DFT results

[HSE12] Mn2PtGe (space group P4/mmm, no. 123): incompressibility = 111 GPa
[r2SCAN+SOC] In4SnSb (space group P4/mmm, no. 123): cell volume per atom = 27 Å^3/atom
[PBEsol] CsRbLi2I4 (space group Imm2, no. 44) (remark: without LO-TO splitting): highest phonon wavenumber at q = 0 (without LO–TO splitting) = 328 cm^-1
[M06-SX] Ba3HfZrTiO9 (space group P3m1, no. 156), biaxially strained by +2% in the (0001) plane: computed direct band gap = 4.637 eV
[MACE-MPA-0 (machine-learned potential)] K2SnNbO6 (space group Fm-3m, no. 225): lowest zone-center optical phonon frequency (negative if imaginary) = 125.1 cm^-1
[vdW-DF-C09] PdInSb (space group Fmmm, no. 69): formation energy = -0.3 eV/atom
[r2SCAN] Y3PtZn2 (space group P4/mmm, no. 123): ρ × λ parallel to the c axis = 19.55 10⁻¹⁶ Ω m²
[PBEsol] ordered Ba0.5Ca0.5N2 (space group C2, no. 5): cell volume per atom = 15 Å^3/atom